First-principles data

r2SCAN molecular dynamics run on clean MgO(100) surface, one impact of a neutral 50 eV Ar atom, incident along the normal, on a line that passes 1.09 Å from O at the top and 1.11 Å from Mg at the top, slab at 0 K (remark: not checked against measurements; one trajectory, not a mean) finished: Ar reflection angle (from the surface normal) = 5 °, θ_scat of reflected Ar (measured from the incident direction) = 175 °
r²SCAN run on interstitial F in the coincidence interface of θ-CuAl2(001), terminated by Al, with WC-type TaN(0001), terminated by N, 1.08 nm² of interface per solute atom, surface cell ratio 3:15, relative rotation 15°, residual TaN strain 0.1% / -3.7% (remark: this method missed its lab check; an idealized interface, with no sites tried inside the TaN; it's nearly two separate defects in one place; the fracture surfaces are metastable; the host has moments that may be an artifact; the conductor would break within itself first) finished: effect of solute on work of separation, per solute atom, Rice-Wang (positive = cohesion-enhancing, negative = embrittling), TaN-side fracture surface carrying the solute = -1.42 eV, ΔW_sep (solute on the TaN fracture surface) = -0.21 J/m2
HSE06+D3(BJ) run on near-interfacial H_i defect in the a-HfO2/single-layer WS2 heterostructure, charge-dependent bonding (+1: 1 Hf + 1 O, -1: 2 Hf), 4.3 Å within a-HfO2 from interface 1 (remark: one site in one model; one charge is only metastable; this method missed its lab check; includes rebonding) finished: optical charge transition level from 0 to +1 with respect to the VBM of single-layer WS2, positive upward = -0.22 eV, E_rel (q: 0 → +1, after the vertical transition) = 4.59 eV, configuration coordinate displacement ΔQ for the +1/0 transition = 5.0 amu^½ Å
G0W0@ωB97X-D3(BJ)//ωB97X-D3(BJ) run on gaseous AlCl3(thf), name: trichloro(tetrahydrofuran)aluminium finished: ionisation energy of occupied level 1, counted from the highest, degenerate levels grouped = 11.0 eV
DD-PBE0 on HSE06 geometries run on α-quartz silicon dioxide (P3_221), Na_i-B_Si associate, charge +1, spin 1/2, about C1 symmetry, nucleus: Si with 4 O at 1.59 to 1.67 Å, 1.67 Å from the atom with the most spin (remark: not fully relaxed; the isotropic part lacks core polarization) finished: ²⁹Si isotropic hf coupling (Axx + Ayy + Azz)/3 = 35.9 MHz, b(²⁹Si) (A∥ = a + 2b) = -0.68 MHz
HSE run on zinc(II) oxide, Bi_Zn center, charge +2, spin 1/2, about C3v symmetry, nucleus: O with 4 Zn at 1.93 to 1.98 Å, 5.3 Å from the atom with the most spin, mean of 3 alike finished: a_iso(¹⁷O) = -2.74 MHz, anisotropic ¹⁷O hyperfine coupling constant b (A∥ = a + 2b) = -0.68 MHz, ¹⁷O NQCC = -0.41 MHz, asymmetry of the EFG tensor = 0.31, net unpaired spin inside the atomic Voronoi polyhedron = 0.004 electrons, p-projected spin magnetization within the atom's PAW sphere = 0.003 electrons
HSE run on a Ge vacancy near the interface of HfO2 on Ge(001), 4.7 Å into the Ge from interface 1, the upper (001) face of Ge against HfO2, at a site bonded to 4 Ge (remark: one site in one model; shallow levels aren't counted) finished: stable charge state q for EF = EV (Ge) = 0.00 e, stable charge state with the Fermi level at the conduction band minimum of Ge = -2 e
RPBE run on Pd_4 cluster on W(110) with a 1/2 ML (2×1) O overlayer in threefold hollows, lowest-energy structure found, unreacted with the surface (remark: the same calculation in r2SCAN+rVV10 missed its lab check; a larger cell may hold a lower, longer shape; rests on an intact structure that is metastable against reacting with the surface; this method wrongly makes the bulk metal magnetic) finished: E_form per atom (vs. bulk metal) = 0.38 eV
HSE run on m-zirconium oxide, Pd_Zr center, charge -3, spin 1/2, about C1 symmetry, nucleus: O with 4 Zr at 2.10 to 2.31 Å, 4.59 Å from the atom with the most spin finished: principal component of A(¹⁷O) with the smallest absolute value = -2.09 MHz, oxygen-17 hyperfine interaction tensor eigenvalue with the middle absolute value = -2.11 MHz, ¹⁷O principal hyperfine coupling constant (largest in magnitude) = -4.41 MHz, A_iso^core(¹⁷O) = 0.51 MHz
PBE0-D3(BJ)/SMD//B3LYP-D4 run on Sc–O bond cleavage in ScCl2(H2O)-OSc(OH)2(H2O) (a cluster model of Sc2O3) by H2O2 in aqueous solution with the reagent's O–O bond left intact, with 3 more explicit water molecules and 1 mol dm⁻³ etchant, entering group attaches to the metal first, not the most favourable route found (remark: this method missed its lab check; the metal has fewer neighbors than in many solids, so may react far more easily than its film; the metal may hold too few waters; ωB97M-V's barriers on metals are below measured ones; forms with a further bridge, which can be much lower, were left out) finished: Gibbs free energy of activation ΔG‡ at 25 °C for the greatest climb from the reactants or any previously reached minimum = 44.6 kJ mol⁻¹
transition-state theory with Eckart tunneling on PW6B95-D3(BJ)//ωB97X-D3(BJ) run on gas-phase abstraction Ni(EtCp)2 + F → Ni(cyclo[C(CHCH3)CHCHCHCH])(EtCp) + HF (remark: not checked against measurements; in ωB97M-V at 300 °C it's limited by collisions, so only an upper bound; overstated, as the saddle lies below the reactants) finished: log₁₀[k∞(100 °C)/(cm³ molec⁻¹ s⁻¹)] = -9.3, log₁₀[k∞(200 °C)/(cm³ molec⁻¹ s⁻¹)] = -9.2, log₁₀[k∞(300 °C)/(cm³ molec⁻¹ s⁻¹)] = -9.2, log₁₀[k∞(400 °C)/(cm³ molec⁻¹ s⁻¹)] = -9.2
PBEsol ΔSCF on r2SCAN+rVV10 geometries run on (010)-oriented β-Ga2O3 with a hydroxylated surface (terminal OH: 5.8 × 10¹⁴ cm⁻², bridging OH: 5.8 × 10¹⁴ cm⁻²), Cl atom (in Cl5Si2; bonded to Si; accepting an H bond from O) of the adsorbed product of the step O-H* + Si2Cl6 → O-Si(SiCl3)Cl2* + HCl (SiCl3 = trichlorosilyl), surface coverage 0.73 nm⁻² (remark: not checked against measurements; the product may have lower forms) finished: Cl 2p3/2 XPS chemical shift referenced to the Cl atom bonded to Si in the free Si2Cl6 molecule = -3.07 eV
r2SCAN+rVV10 run on a free-standing (112) film of 8 cation layers cut from tetragonal (P42/nmc) HfO2, indexed on a 3.6 × 3.6 × 5.2 Å cell, with 1 H2O taken up on each face per 36 Å² cell (remark: not checked against measurements; it may have no barrier to the lower form; only metastable) finished: average bond distance in metal layer 1 counting inward from the surface (mean of top and bottom) = 2.073 Å, average bond distance in metal layer 2 counting inward from the surface (mean of top and bottom) = 2.102 Å, average bond distance in metal layer 3 counting inward from the surface (mean of top and bottom) = 2.145 Å, average bond distance in metal layer 4 counting inward from the surface (mean of top and bottom) = 2.132 Å
PBEsol on HSE06 geometries run on alpha-aluminium oxide, H_i-Zr_Al associate, net charge -2, spin quantum number 1, approx. C3 local symmetry (remark: not a gapped ground state in this method) finished: total spin population on the Al atoms = 0.20 electrons, total spin population on the H atoms = 0.12 electrons, total spin population on the O atoms = 0.62 electrons, total spin population on the Zr atoms = 1.06 electrons
r²SCAN run on amorphous InGaO_x (In/Ga = 1/1), O atom (bonded to 1 In and 2 Ga at 1.86 to 2.33 Å), no defects, quench #6 (remark: such values missed their lab check; a learned potential made the glass) finished: electric quadrupole coupling constant C_Q of the O-17 nucleus = 5.10 MHz, asymmetry ηQ of the quadrupole coupling tensor = 0.45
r2SCAN+rVV10 run on N adsorbed on clean Al(100), coverage 0.8 nm⁻², cell area 1.27 nm² (remark: a rebuilt layer, which a real surface needn't reach; from a provisional projection) finished: pre-modification mean ICOHP of the Al-Al back bonds that survive, at surface Al that becomes bonded to 1 added N = -1.78 eV, post-modification mean ICOHP of surviving Al-Al back bonds at surface Al bonded to 1 added N = -1.55 eV